DFT results

When Cu on In's site at the In core of the 30° Shockley partial in InP (F-43m) (Burgers vector 1/6⟨112⟩, line along ⟨110⟩, glide plane (111), core structure: glide set, with its core atoms paired along the line, one defect per 16.7 Å of line) is calculated with r2SCAN, the nearest-neighbor distance of Cu in bulk, q = -2 is 2.31 Å and the q_Löwdin(Cu), bulk, defect charge -2 is 0.76 e.
When an Ag_Hf center in ordered Hf₀.₅Zr₀.₅O₂ (No. 7) (N↑ − N↓ equivalent to 1 μB at q = -2 and 0 μB at q = -3) is calculated with r2SCAN, the generalised configuration coordinate offset ΔQ between the -2 and -3 charge states is 1.78 amu^½ Å and the peak atomic displacement for the -2/-3 charge-state pair is 0.15 Å.
We ran RPBE//rev-vdW-DF2 on the dissociation of adsorbed WOCl₄ into adsorbed WCl₄ and O on W-covered, Si-terminated tetragonal WSi₂(112) (18.5 W nm⁻²) (simulation cell of 1.24 nm² in the surface plane) (remark: the barrier may be far too high, as the path may not begin at the reactant's lowest pose; the saddle has no imaginary mode on a rigid slab; the layer is metastable; the clean surface was searched harder than the layer; the clean surface's value is doubtful; further bonds break past the saddle) and found that its transition-state destabilisation relative to the clean surface, both energies referenced to the gas (positive = less stable) is -5.27 eV.
When initially bare NiAl(110), after adsorbing 26.0 O per nm² (0.92 nm² cell) is calculated with r2SCAN+rVV10 (remark: a rebuilt layer, which a real surface needn't reach), the avg. Al-Ni back bond length, surface before modification, intact bonds, surface Al with 4 added O is 2.533 Å and the average backbond length to Ni after the modification for surface Al bound to 4 of the added O (intact backbonds only) is 3.014 Å.